First-principles data

- amorphous InGaZnO4 with 6.9 OH per nm², band of the N-H stretch of hydrogen-bonded NH bonded to C and Si (one mode per cell) at the reacting site before the step O-H* + O-SiH2(NHtBu)* → (O)2SiH2* + tBuNH2 (earlier: SiH2(NHtBu)2 binds at O-H and loses NHtBu as tBuNH2), 1.2 nm² cell: PBEsol (remark: not checked against measurements; one small patch, and a learned potential made the glass) out-of-plane IR intensity per cell 37 km/mol
- hydroxyl-terminated α-Al₂O₃(0001) (15.3 μ-OH/nm²), band of the symmetric Si-C stretch of CH3 bonded to Si (one mode per cell) at the reacting site before the step O-SiMe3* + TiCl4 → O-TiCl3* + SiMe3Cl (earlier: SiMe3(NMe2) binds at O-H and loses NMe2 as HNMe2), in-plane cell area of 1.4 nm²: PBEsol (remark: not checked against measurements; rough, from few k-points) infrared intensity per cell, sum of the two in-plane polarizations 46 km/mol
- clean Si(001)-2×1, band of the antisymmetric stretch of H bonded to Ge and Si (one mode per cell) at the reacting site after the step Ge2H6(g) → Ge2H5* + H* (at the two atoms of one dimer (bare Ge and bare Ge)), 2.4 nm² cell: r2SCAN+rVV10 (remark: not checked against measurements; the product may have lower forms) out-of-plane IR intensity per cell 140 km/mol
- α-cristobalite SiO₂(101) surface with 4.9 single silanol groups per nm², band of the Si-O stretch of OH bonded to Hf and Si (one mode per cell) at the reacting site before the step O-HfBr3* + H2O → O-HfBr2(OH)* + HBr (earlier: HfBr4 binds at O-H and loses Br as HBr), in-plane cell area of 1.6 nm²: PBEsol (remark: not checked against measurements; less sure, as it couples to atoms that were held) out-of-plane IR intensity per cell 35 km/mol
- m-HfO₂(-111) surface without adsorbates, band of the antisymmetric Mo-F stretch of F bonded to Hf and Mo (one mode per cell) at the reacting site after the step MoF6 → MoF5* + F*, in-plane cell area of 1.3 nm²: r2SCAN+rVV10 (remark: not checked against measurements; other bonds also changed, which the equation doesn't show; the product may have lower forms; less sure, as it couples to atoms that were held) out-of-plane IR intensity per cell 0.6 km/mol
- bare ruthenium (0001) substrate, band of the antisymmetric deformation of CH3 bonded to Al (2 modes per cell) at the reacting site after the step AlMe3 → AlMe2* + Me*, in-plane cell area of 1.0 nm²: r2SCAN+rVV10 (remark: not checked against measurements; the product may have lower forms) out-of-plane IR intensity per cell 0.2 km/mol
- bare molybdenum (110) substrate, band of the C-C stretch of CH3 bonded to C (one mode per cell) at the reacting site before the step Et* + H* → C2H6 (earlier: C2H6 dissociates at a bond to H), in-plane cell area of 1.1 nm²: PBEsol (remark: not checked against measurements) out-of-plane IR intensity per cell 0.0 km/mol
- bare cobalt (0001) substrate, band of the symmetric Co-Cl stretch of Cl bonded to three Co (mixed with the motion of the slab's own bonds; Mo-Cl stretch of Cl bonded to two Co and Mo; one mode per cell) at the reacting site after the step MoCl5 → MoCl4* + Cl*, in-plane cell area of 0.8 nm²: PBEsol (remark: not checked against measurements; the product may have lower forms) out-of-plane IR intensity per cell 1.0 km/mol
- Ge(100)-(2×1) with 0.5 ML OH and 0.5 ML H (one of each on every dimer, OH all on one side of the row), band of the rock of CH3 bonded to Si (mixed with the antisymmetric Si-C stretch of CH3 bonded to Si; the 2nd highest in wavenumber of 3 such; 2 modes per cell) at the reacting site after the step O-H* + SiMe3(NMe2) → O-SiMe3* + HNMe2, in-plane cell area of 1.3 nm²: r2SCAN+rVV10 (remark: not checked against measurements; the product may have lower forms) out-of-plane IR intensity per cell 4.2 km/mol
- zinc-blende ZnS(110) with 1 ML of H₂S (one per surface Zn), one-third dissociated into SH and H, band of the bend of SH bonded to Si and Zn (mixed with the rock of CH3 bonded to Si; the higher in wavenumber of 2 such; one mode per cell) at the reacting site after the step S-H* + SiMe3(NMe2) → S-SiMe3* + HNMe2, in-plane cell area of 1.2 nm²: rev-vdW-DF2 (remark: not checked against measurements; the product may have lower forms) out-of-plane IR intensity per cell 1.0 km/mol
- amorphous Si₃N₄ with 4.3 NH₂/nm² and 4.3 NH/nm², band of the umbrella of CH3 bonded to N (6 modes per cell) at the reacting site after the step N-H* + Hf(NMe2)4 → N-Hf(NMe2)3* + HNMe2, in-plane cell area of 1.2 nm²: PBEsol (remark: not checked against measurements; one small patch, and a learned potential made the glass; the product may have lower forms) out-of-plane IR intensity per cell 4.3 km/mol
- AlN(10-10) passivated with one NH₂ group on every outermost Al and one H atom on every outermost N, band of the antisymmetric N-H stretch of NH2 bonded to Hf (2 modes per cell) at the reacting site before the step N-H* + N-Hf(NH2)3* → (N)2Hf(NH2)2* + NH3 (earlier: HfCl4 binds at N-H and loses Cl as HCl, then NH3 replaces the grafted group's Cl with NH2, releasing HCl (three times)), in-plane cell area of 0.9 nm²: PBEsol (remark: not checked against measurements; another conformer than in r2SCAN+rVV10) out-of-plane IR intensity per cell 6.5 km/mol
- hydroxylated hexagonal La₂O₃(0001) surface with 10.0 OH/nm², band of the bend of OH bonded to three La (mixed with the bend of OH bonded to Hf and two La; the 3rd highest in wavenumber of 4 such; 6 modes per cell) at the reacting site before the step O-H* + O-HfCl3* → (O)2HfCl2* + HCl (earlier: HfCl4 binds at O-H and loses Cl as HCl), in-plane cell area of 1.2 nm²: r2SCAN+rVV10 (remark: not checked against measurements; one of several forms of this termination) out-of-plane IR intensity per cell 8.8 km/mol
- bare iridium (111) substrate, band of the rock of CH3 bonded to Si (mixed with the antisymmetric Si-C stretch of CH3 bonded to Si; the 2nd highest in wavenumber of 3 such; 2 modes per cell) at the reacting site after the step SiMe3* → SiMe2* + Me* (earlier: SiMe3(NMe2) dissociates at its bond to NMe2), in-plane cell area of 1.0 nm²: PBEsol (remark: not checked against measurements; the product may have lower forms) out-of-plane IR intensity per cell 0.1 km/mol
- bare Al(111), band of the rock of CH3 bonded to Si (the 3rd highest in wavenumber of 3 such; one mode per cell) at the reacting site before the step SiMe3* → SiMe2* + Me* (earlier: SiMe3(NMe2) dissociates at its bond to NMe2), 1.1 nm² cell: r2SCAN+rVV10 (remark: not checked against measurements) out-of-plane IR intensity per cell 0.1 km/mol